MeOH adsorbed on amorphous HfO2 with 6.7 F per nm² (coverage 0.84 per nm², intact) was studied in r²SCAN+rVV10 (remark: one small patch, and a learned potential made the glass; the surface is metastable, as it has a lower form; a bond of the surface opens), where its closest bonding distance of adsorbate O to surface Hf equals 2.21 angstrom, its O-H(ads)···F hydrogen bond length (shortest, H···F) equals 1.64 angstrom, its largest Δd(O-H) on adsorption equals 0.023 angstrom, its largest Δd(C-O) on adsorption equals 0.022 angstrom and its largest Δd(C-H) on adsorption equals -0.006 angstrom.
Within PBEsol on HSE06 geometries, a substitutional W dopant in Si (silicon) (charge 0, spin 1, about Td symmetry) is found to have an integrated spin density summed over all Si sites of 0.65 electrons and an integrated spin density summed over all W sites of 1.35 electrons.
Within HSE06 ΔSCF on r²SCAN+rVV10 geometries, a Cl atom (bonded to Ga of the surface) of reacted BCl3 (split into BCl2 (on O and Zn) and Cl (on Ga)) on bare a-InGaZnO4 (coverage 0.86 per nm²) (remark: its lab check passed, but had no case like this; one small patch, and a learned potential made the glass; other products may be lower) is found to have a BE(Cl 2p3/2) relative to E_vac of the surface prior to adsorption (single-line experimental calibration) of 204.79 eV.
CH3C(CH)NC(CH3)NC(CH2)CH2* → CH3C(C)NC(CH3)NC(CH2)CH2* + H* on Cu(111) was studied in RPBE//rev-vdW-DF2 (remark: not checked against measurements), where its Δ_rE for separately adsorbed species equals 1.22 eV.
The reaction O-H* + WCl5 → O-WCl4* + HCl at a full inhibitor layer of (dimethylamino)trimethylsilane (bound by SiMe3(NMe2) + H* → SiC3H9* + C2H7N; 2.7 per nm²), less one molecule per cell, on amorphous Al2O3 with 7.2 OH per nm² (1.11 nm² cell) was studied in rev-vdW-DF2//r²SCAN+rVV10 (remark: not checked against measurements; one patch of a glass that a learned potential made; the slab has a lower form), where its final-state energy with products adsorbed, relative to reactants at infinite separation equals -1.76 eV and its energy of the separated products relative to the separated reactants equals -1.32 eV.
Within LAK on r²SCAN geometries, a Ga atom (bonded to 4 O; 3.43 Å from the defect) at an O vacancy (charge 0; the missing O was bonded to 3 Ga; nearest metals Ga at 1.5 Å, Ga at 1.6 Å, Ga at 2.3 Å, In at 3.1 Å and Ga at 3.4 Å) in amorphous In-Ga-O with In:Ga = 1:5 (remark: such values missed their lab check; a learned potential made the glass) is found to have a ⁷¹Ga QCC (C_Q) of 10.5 MHz.
the gas-phase reaction MoHCp(CO)3 → MoCp(CO)3 + H was studied in rev-vdW-DF2//PBE0-D3(BJ) (remark: not checked against measurements), where its Δ_rH(298 K) equals 286.2 kJ/mol.
Interstitial As in wurtzite GaN [P63mc] was studied in DD-RSH-CAM (remark: a lower state may be missing; this method missed its lab check), where its (3+/+) defect level above the top of the valence band equals 1.75 eV, its (3+/+) defect level below the bottom of the conduction band equals 1.89 eV, its (+/0) defect level above the top of the valence band equals 2.29 eV, its donor ionization energy (+/0) equals 1.34 eV, its acceptor ionization energy (0/−) equals 3.13 eV and its (0/−) defect level below the bottom of the conduction band equals 0.51 eV.
Within r2SCAN, an O atom (bonded to 2 In and 1 Ga; 3.28 Å from the defect) at an O vacancy (charge +2; the missing O was bonded to 1 In and 2 Ga; nearest metals Ga at 2.1 Å, In at 2.3 Å, Ga at 2.8 Å, In at 3.4 Å and Ga at 3.4 Å) in amorphous In-Ga oxide (In:Ga = 3:1) (remark: such values missed their lab check; a learned potential made the glass; includes a lasting rearrangement of the glass) is found to have a nuclear quadrupole coupling constant C_Q of ¹⁷O of 5.78 MHz and a η (EFG) of 0.34.
The band of the Si-N stretch of NH bonded to Hf and Si (2 modes per cell) at the reacting site after the step N-H* + Hf(NEtMe)4 → N-Hf(NEtMe)3* + HNEtMe on (0001) surface of β-Si3N4 bearing 6.0 NH2 and 6.0 NH per square nanometer (1.5 nm² cell) was studied in PBEsol (remark: such values missed their lab check in r2SCAN+rVV10; the product may have lower forms), where its intensity-weighted mean harmonic frequency equals 865 cm-1.
NbIr [Pmma] was studied in r2SCAN (remark: not checked against measurements; the lattice has imaginary phonons at 295 K in one or more functionals), where its areal ballistic conductance for transport normal to the (001) plane equals 0.814 ×10¹⁵ S/m², its areal ballistic conductance for transport normal to the (100) plane equals 0.697 ×10¹⁵ S/m², its areal ballistic conductance for transport normal to the (010) plane equals 0.956 ×10¹⁵ S/m², its areal ballistic conductance for transport normal to the (110) plane equals 0.966 ×10¹⁵ S/m², its areal ballistic conductance for transport normal to the (101) plane equals 0.823 ×10¹⁵ S/m² and its areal ballistic conductance for transport normal to the (011) plane equals 0.995 ×10¹⁵ S/m².
the gas-phase reaction ZnCl(NHEt) → ZnCl + NHEt was studied in a collision-limit estimate on CCSD(T)//PBE0-D3(BJ) (remark: not checked against measurements), where its common logarithm of an upper bound on the high-pressure-limit rate constant in s⁻¹ at 200 °C equals -18.3, its common logarithm of an upper bound on the high-pressure-limit rate constant in s⁻¹ at 300 °C equals -12.0 and its common logarithm of an upper bound on the high-pressure-limit rate constant in s⁻¹ at 400 °C equals -7.5.
The reaction C5H7O2* + H2 → Hacac + H* at a full inhibitor layer of acetylacetone (enol) (bound by Hacac + OH* → C5H7O2* + H2O; 2.8 per nm²) on Cu2O(100) surface bearing 5.6 bridging OH groups per nm², representing the native oxide of copper (1.43 nm² cell) was studied in rev-vdW-DF2//r²SCAN+rVV10 (remark: r2SCAN+rVV10 missed its lab check on layers' densities and losses), where its final-state energy with products adsorbed, relative to reactants at infinite separation equals -0.13 eV, its energy of the separated products relative to the separated reactants equals 0.35 eV and its ΔE_des (gaseous product) equals 0.48 eV.
Within HSE06-D3(BJ)//r²SCAN+rVV10, the reaction O-SiH2(NEt2)* + H2O + H2O → O-SiH2(OH)* + HNEt2 + H2O (co-reactant's ligand exchange; following O-H* + SiH2(NEt2)2 → O-SiH2(NEt2)* + HNEt2; the grafted Si is bonded to one O of the surface) on low-cristobalite SiO2(101) with 4.9 single silanol groups per square nanometre (1.63 nm² cell) (remark: not checked against measurements) is found to have a coadsorption energy of the two molecules prior to reaction (negative when bound) of -1.11 eV, an overall reaction energy, from separated reactants to separated products of -0.40 eV, a reaction energy for the lowest-energy site found, between separated reactants and separated products of -0.45 eV, a reaction energy to the adsorbed product state, referenced to the separated reactants, before desorption of -1.12 eV and a total desorption energy for the two gaseous byproducts of 0.72 eV.
A Ga atom (bonded to 4 O; 2.83 Å from the defect) at interstitial H (charge -1; as H on metal; nearest metals In at 1.7 Å, Ga at 2.6 Å, Zn at 2.7 Å, Ga at 2.8 Å and Zn at 3.1 Å) in a-InGaZnO (In:Ga:Zn = 2:1:3) was studied in r2SCAN (remark: not checked against measurements; a learned potential made the glass; usually not the lowest form at this charge; includes a lasting rearrangement of the glass; without the cell's charged background, about 0.2 eV higher per unit of positive charge; with the core hole its sign may differ), where its Ga 1s binding energy shift in the initial-state approximation, relative to the Ga mean in the pristine film equals -0.11 eV and its defect-induced initial-state shift in the Ga 1s binding energy of the same atom equals 0.07 eV.
polar orthorhombic (Pca21) ZrO2 with uncompensated vacancies on 1.56% of the O sites ((001) film at -2% biaxial strain, Zr32O63 cell, single domain, axis 1 the long one and 3 along the polarization as counted from fluorite) was studied in r²SCAN+rVV10 (remark: not checked against measurements), where its C44 equals 91 GPa, its C55 equals 101 GPa and its C66 equals 146 GPa.
gaseous W(N2)⁺ (sextet, cation of: (dinitrogen)tungsten) was studied in ωB97X-D3(BJ), where its W Hirshfeld charge equals 0.76 e, its Hirshfeld charge on the dinitrogen ligand equals 0.24 e, its Hirshfeld spin population ρ_spin(W) equals 4.74 and its Hirshfeld spin population on the dinitrogen ligand equals 0.26.
an N dangling bond (backed by three Ga) near the interface of Al2SiO5 on GaN(0001) (1.2 Å into the GaN from interface 2, the N face, (000-1), of GaN against Al2SiO5) was studied in HSE06 (remark: one site in one model), where its net magnetic moment (spin only) in charge state 0 equals 1 μB, its closest-neighbor bond length of the N atom, to Ga, charge state 0 equals 1.923 angstrom, its intrinsic atomic orbital (IAO) partial charge of N in charge state 0 equals -0.56 e and its largest atomic Hirshfeld spin population, on N, charge state 0 equals 0.77 μB.
Within scalar-relativistic PBE0, an isolated Be⁰–Co⁰ atom pair (lowest electronic state found, relative to the separate atoms) (remark: not checked against measurements) is found to have an E_int at R = 0.8 Å of 42.78 eV, an E_int at R = 0.9 Å of 25.34 eV, an E_int at R = 1 Å of 15.74 eV, an E_int at R = 1.1 Å of 9.374 eV, an E_int at R = 1.2 Å of 5.504 eV and an E_int at R = 1.3 Å of 3.086 eV.
the transition state in the aqueous oxidation of the Si-H bond of Si(GeH3)3-H (a cluster model of SiGe) by peracetic acid (3 further explicit waters, etchant at 1 mol/L, one-step oxidation; at this point: Si-O forms, H-O forms, Si-H breaks, O-O breaks and H transfer) was studied in B3LYP-D4/C-PCM, where its Si(central)–H(leaving) bond length equals 1.590 angstrom, its absolute value of the imaginary frequency equals 775 cm-1, its Si-O distance (forming bond) equals 2.941 angstrom and its ∠(forming bond, bond to LG) equals 5 degrees.
a gas-phase ligand-exchange intermediate (reactants RhCl(CO)2 + Al(CH3)3, products Rh(CH3)(CO)2 + Al(CH3)2Cl) (singlet, with both the old and the new bonds) was studied in r²SCAN-D4//ωB97X-D3(BJ) (remark: not checked against measurements), where its relative enthalpy at 298 K (vs. separated reactants) equals -167.1 kJ/mol.
O at an interstitial site in Au (gold) [Fm-3m] (most stable site, O next to 4 Au, O taken from H2O with release of H2) was studied in r²SCAN+rVV10 on rescaled r²SCAN geometries (remark: the same calculation in r2SCAN missed its lab check on heats of solution), where its solution energy E_sol excluding zero-point energy equals 3.64 eV and its impurity solution energy after r2SCAN zero-point correction equals 3.41 eV.
CH4* → CH3* + H* on Co(0001) was studied in harmonic transition-state theory on RPBE//rev-vdW-DF2, where its log10 of the forward rate constant in s⁻¹ at 200 °C equals -1.1, its log10 of the forward rate constant in s⁻¹ at 300 °C equals 1.0, its log10 of the forward rate constant in s⁻¹ at 400 °C equals 2.5, its log10 of the reverse rate constant in s⁻¹ at 300 °C, per site at unit coverages equals 6.2 and its reactive sticking coefficient at 300 °C (log10) equals -12.1.
CH2NH2* → CHNH2* + H* on W(110) was studied in rev-vdW-DF2, where its C–H distance in the transition state, breaking bond equals 1.56 angstrom, its modulus of the imaginary harmonic frequency of the transition structure on a rigid slab equals 1065 cm-1, its q_Bader(ads) at the TS equals -0.71 e and its ZPE correction to the forward barrier equals -0.12 eV.